Computed values

| Formula | Space group | Case | Functional | Remark | Result | experiment |
|---|---|---|---|---|---|---|
| Heusler LuCu2In | Fm-3m | - | DFT-r2SCAN | - | lowest ω_opt(Γ) (< 0 if imaginary) 108.1 cm^-1 | - |
| half-Heusler ScPtSb | - | - | PET-OMat-S (machine-learned potential) | - | lowest ω_opt(Γ) (< 0 if imaginary) 146.1 cm^-1 | - |
| beta-In2Se3 | R-3m | - | DFT (LDA) | - | lowest ω_opt(Γ) (< 0 if imaginary) -43.90 cm^-1 | - |
| HfSnO4 | Cmmm | +3% uniaxial strain along [100] | DFT-PBE | - | lowest ω_opt(Γ) (< 0 if imaginary) 113.0 cm^-1; ⟨ε∞⟩ 4.569 | - |
| WC-type MoP | - | at 5 GPa | PET-MAD-S 1.6 (machine-learned potential) | - | lowest ω_opt(Γ) (< 0 if imaginary) 360.0 cm^-1 | - |
| WNbO₄ | P2₁/c | - | MACE-MPA-0 (machine-learned potential) | doubtful: it relaxed to a cell whose proportions differ from the given one's by over 8% | lowest ω_opt(Γ) (< 0 if imaginary) -80.33 cm^-1 | - |
| AlCl₃ | C2/m | +1.2% biaxial strain in the (001) plane | PBE+D3(BJ) | - | lowest ω_opt(Γ) (< 0 if imaginary) 110.3 cm^-1; ⟨ε∞⟩ 3.065; n_avg (long-wavelength limit, mean over directions) 1.751 | unstrained AlCl3 (C2/m): refractive index 1.56 (at 589 nm) |
| L10 VIr | P4/mmm | +1.5% biaxial strain in the (001) plane | DFT-PBEsol | - | lowest ω_opt(Γ) (< 0 if imaginary) 167.3 cm^-1 | - |
| InGaSb₂ | P3m1 | at 1.5 GPa | DFT-PBE | - | lowest ω_opt(Γ) (< 0 if imaginary) 59.02 cm^-1 | - |
| BaZrPb₆ | P4/mmm | - | PET-OMat-S (machine-learned potential) | - | lowest ω_opt(Γ) (< 0 if imaginary) 23.01 cm^-1 | - |
| Cu₅Cl₄Br | I4/mmm | - | DFT-PBEsol | - | lowest ω_opt(Γ) (< 0 if imaginary) -52.99 cm^-1; ⟨ε∞⟩ 7.568 | - |
| ZrSi₇C₈ | P3m1 | - | DFT-PBE | - | lowest ω_opt(Γ) (< 0 if imaginary) -37.85 cm^-1 | - |
| Hg₃STe₂ | P3m1 | - | Stillinger-Weber (force field) | - | lowest ω_opt(Γ) (< 0 if imaginary) 32.85 cm^-1 | - |
| Cd₂SSe | - | free-standing 2D crystal, on the lattice of Sn2SSe | DFT-PBEsol | - | lowest ω_opt(Γ) (< 0 if imaginary) -106.8 cm^-1 | - |
| L10 NiFe | P4/mmm | at 15 GPa | DFT (LDA) | - | lowest ω_opt(Γ) (< 0 if imaginary) 233.6 cm^-1 | - |
| Pb₂PTaO₆ | Amm2 | - | DFT-PBEsol | - | lowest ω_opt(Γ) (< 0 if imaginary) -184.9 cm^-1 | - |